compound  space group  system  functional  remark  result
CaCu5-type Cu<sub>5</sub>Y  -  -  RPBE  -  electronic density of states near the Fermi level (within about 0.2 eV) 0.559 states/eV per atom
As<sub>2</sub>Ba  P6/mmm  -  r2SCAN  -  electronic density of states near the Fermi level (within about 0.2 eV) 0.462 states/eV per atom
PTi  Fm-3m  -  PBE  -  electronic density of states near the Fermi level (within about 0.2 eV) 0.626 states/eV per atom; Fermi-surface average of v<sub>F</sub> 5.240 10⁵ m/s
AlAsIn<sub>4</sub>Sb<sub>4</sub>  R-3m  -  r2SCAN  -  electronic density of states near the Fermi level (within about 0.2 eV) 0.584 states/eV per atom
WC-type MoN  P-6m2  +2% uniaxial strain along [1-100], other dimensions held  PBEsol  -  electronic density of states near the Fermi level (within about 0.2 eV) 0.549 states/eV per atom; Fermi-surface average of v<sub>F</sub> 6.196 10⁵ m/s; strain energy E<sub>s</sub> 7.566 meV per atom; tension-positive uniaxial stress 12.16 GPa
CrN<sub>2</sub>Ti  P4/mmm  -  PBEsol  -  electronic density of states near the Fermi level (within about 0.2 eV) 0.394 states/eV per atom; Fermi-surface average of v<sub>F</sub> 4.922 10⁵ m/s; spin polarization around the Fermi energy 3.05 %; largest local spin magnetic moment μ<sub>spin</sub> 2.288 μB
CHf<sub>2</sub>N<sub>3</sub>Zr<sub>2</sub>  R-3m  -  SCAN  -  electronic density of states near the Fermi level (within about 0.2 eV) 0.284 states/eV per atom
Cu<sub>3</sub>S<sub>2</sub>  P4mm  -  PBEsol  -  electronic density of states near the Fermi level (within about 0.2 eV) 0.601 states/eV per atom
GeSiTi<sub>2</sub>  Pmmm  +1.5% shear strain between [010] and [001]  WC  -  electronic density of states near the Fermi level (within about 0.2 eV) 0.571 states/eV per atom
HfN<sub>4</sub>Ti<sub>3</sub>  Cmmm  +2% biaxial strain in the (001) plane, other dimensions held  AM05  -  electronic density of states near the Fermi level (within about 0.2 eV) 0.448 states/eV per atom
Ag<sub>4</sub>CuInSn<sub>2</sub>  Pm  -  r2SCAN  -  electronic density of states near the Fermi level (within about 0.2 eV) 0.285 states/eV per atom
ZrReS<sub>4</sub>  P-6m2  -  LDA (VWN)  -  electronic density of states near the Fermi level (within about 0.2 eV) 0.601 states/eV per atom; largest local spin magnetic moment μ<sub>spin</sub> 0.000 μB
IrRu<sub>3</sub>  Pmm2  -0.75% biaxial strain in the (010) plane  r2SCAN  -  electronic density of states near the Fermi level (within about 0.2 eV) 0.782 states/eV per atom; Fermi-surface average of v<sub>F</sub> 6.043 10⁵ m/s; strain energy E<sub>s</sub> 3.814 meV per atom; mean in-plane stress σ<sub>∥</sub> (positive = tensile) -5.832 GPa
Cd<sub>2</sub>SeTe  R-3m  -  PBE  -  electronic density of states near the Fermi level (within about 0.2 eV) 0.324 states/eV per atom; Fermi-surface average of v<sub>F</sub> 4.316 10⁵ m/s
NaCl-type SeY  -  +2.4% biaxial strain in the (001) plane, other dimensions held  PBEsol  -  electronic density of states near the Fermi level (within about 0.2 eV) 0.517 states/eV per atom; Fermi-surface average of v<sub>F</sub> 8.025 10⁵ m/s; strain energy E<sub>s</sub> 17.51 meV per atom; mean in-plane stress σ<sub>∥</sub> (positive = tensile) 4.833 GPa
Cu<sub>5</sub>Hf  F-43m  at 10 GPa  PW91  -  electronic density of states near the Fermi level (within about 0.2 eV) 0.535 states/eV per atom
Fe<sub>3</sub>MnPd<sub>2</sub>Pt<sub>2</sub>  P4mm  -2.4% uniaxial strain along [001]  PBE  -  electronic density of states near the Fermi level (within about 0.2 eV) 0.720 states/eV per atom; spin polarization around the Fermi energy -53.34 %; largest local spin magnetic moment μ<sub>spin</sub> 3.710 μB; strain energy E<sub>s</sub> 4.137 meV per atom; tension-positive uniaxial stress -3.583 GPa
CuIn<sub>2</sub>Sn<sub>2</sub>  C2/c  -  PBE  doubtful: the k-mesh, or the interpolation on it, may be too coarse  electronic density of states near the Fermi level (within about 0.2 eV) 0.347 states/eV per atom
GeNi<sub>2</sub>Pt<sub>2</sub>Si<sub>3</sub>  Pm  -  rSCAN  -  electronic density of states near the Fermi level (within about 0.2 eV) 0.238 states/eV per atom
InAlBi2  Pmm2  on the lattice of InAlSb2  PBEsol  -  electronic density of states near the Fermi level (within about 0.2 eV) 0.422 states/eV per atom; Fermi-surface average of v<sub>F</sub> 9.663 10⁵ m/s
Pt2RuNiGe4  Pm  at 1.5 GPa  RPBE  -  electronic density of states near the Fermi level (within about 0.2 eV) 0.311 states/eV per atom
Li2PbIn  Fm-3m  -  PBEsol+D3(BJ)  -  electronic density of states near the Fermi level (within about 0.2 eV) 0.287 states/eV per atom; Fermi-surface average of v<sub>F</sub> 12.31 10⁵ m/s
Pt2Mo-type Ni<sub>2</sub>V  Immm  -  PBEsol  -  electronic density of states near the Fermi level (within about 0.2 eV) 0.896 states/eV per atom; Fermi-surface average of v<sub>F</sub> 3.327 10⁵ m/s
GePt<sub>2</sub>Si  Pmc2<sub>1</sub>  -  TPSS  -  electronic density of states near the Fermi level (within about 0.2 eV) 0.243 states/eV per atom